Within HSE06, the (100) surface plane of ScRhPtIn (I$\bar{4}$m2, no. 119) (6.4 Å thick) is found to have a theoretical band gap of 0.00 eV. A S atom occupying an O lattice site in Ba$_{2}$IrO$_{4}$ (P4/mmm, no. 123) (site fraction 1/16) was studied in HSE06 (remark: not the ground state), where its lattice constant a equals 6.140 Å, its lattice constant c equals 3.668 Å, its mean distance from the doped site to its nearest neighbour equals 2.292 Å and its change in volume per atom equals 2.971 %. Within HSEsol, a Cl atom occupying an O lattice site (3-fold site) in BaV$_{3}$O$_{8}$ (R$\bar{3}$, no. 148) (site fraction 1/24) is found to have a density of states within about 0.4 eV of the Fermi level of 0.000 states/eV per atom, a net spin moment of the cell of 4 μB and a largest spin moment on one atom of 1.583 μB. Sn substituting for Nb (site 2 of 2) in MgGeNb2O8 (Cm) (1 in 8) was studied in r²SCANh, where its theoretical widest gap near the Fermi level equals 2.352 eV, its theoretical gap between filled and empty levels equals 2.193 eV, its net spin moment of the cell equals 1 μB and its largest spin moment on one atom equals 0.836 μB. Within vdW-DF-cx, the (110) surface plane of TiMo$_{2}$Al (F$\bar{4}$3m, no. 216) (11.0 Å thick) (remark: doubtful: it includes the strain energy of another functional's geometry) is found to have a surface energy of 2.50 J/m2. A neutral Li vacancy in a sheet of LiZnCl3 (40-atom cell) was studied in r²SCAN+rVV10 (remark: doubtful), where its work function equals 8.07 eV. Within LDA, the (100) surface plane of ScTi$_{2}$N$_{2}$ (Immm, no. 71) (9.3 Å thick) is found to have a work function of 3.36 eV. The (100) surface plane of beta-TiCu$_{4}$ (4.5 Å thick) was studied in LDA, where its theoretical band gap equals 0.00 eV. SrLa$_{5}$Au$_{6}$ (Cmmm, no. 65) was studied in HISS, where its theoretical band gap equals 0.00 eV. Within HSE06, a Sn atom occupying an As lattice site (site 2 of 6) in In$_{4}$Ga$_{3}$As$_{6}$Sb (Cm, no. 8) (site fraction 1/18) (remark: doubtful: it includes the strain energy of another functional's geometry) is found to have a substitution energy of 1.81 eV. Within PBEsol, ordered Rb$_{0.5}$K$_{0.5}$N$_{2}$ (C2/m, no. 12) is found to have an elastic Debye temperature of 249.4 K. Cs$_{2}$GeF$_{2}$Cl$_{4}$ (I4/mmm, no. 139) was studied in HSE06, where its theoretical smallest direct gap equals 4.758 eV. Within r2SCAN, a neutral W-site vacancy (next to 1 Ge and 9 Si) in VW$_{4}$Ge$_{2}$Si$_{8}$ (Fmm2, no. 42) (45-atom supercell) is found to have a mean outward shift of the defect site's first shell of neighbours of -0.048 Å and a largest shift of a host atom of 0.155 Å. Within HSE06, the (11$\bar{2}$0) surface plane of RbLuO$_{2}$ (P6$_{3}$/mmc, no. 194) (6.8 Å thick) is found to have a theoretical smallest direct gap of 2.972 eV. A neutral Mo vacancy (next to 6 Se) in WMo3Se7Te (Pm) (24-atom cell) was studied in PBEsol, where its largest spin moment on one atom equals 0.000 μB. Within r2SCAN, an In atom occupying a Ni lattice site in rock-salt NiO (site fraction 1/16) (remark: not the ground state; doubtful: two programs disagree under PBEsol) is found to have a density of states within about 0.4 eV of the Fermi level of 0.218 states/eV per atom, a net spin moment of the cell of 29 μB and a largest spin moment on one atom of 1.645 μB.